compound; symmetry; system; theory; result
tetragonal Cu₁₅Al₄; P4/mmm; -2% biaxial strain parallel to (001); r2SCAN; mean atomic volume 12.1 Å³ per atom
rhombohedral Mg₃Zn₄O₇; R3m; ordered, space group R3m, 29% unlike pairs; rigid-ion Morse (force field); "Voigt–Reuss–Hill shear modulus 34.29 GPa; isotropic Young's modulus in the Voigt–Reuss–Hill (VRH) scheme 94.98 GPa; elastic constant C11 206.2 GPa; elastic constant C12 112.0 GPa; elastic constant C13 94.78 GPa; elastic constant C33 223.1 GPa"
trigonal InGa₃Se₃S; P3m1; -; PBE+D3(BJ); electron effective mass 0.12 m₀
tetragonal HfTiN₂; P4/mmm; -; PBE; mean atomic volume 10.8 Å³ per atom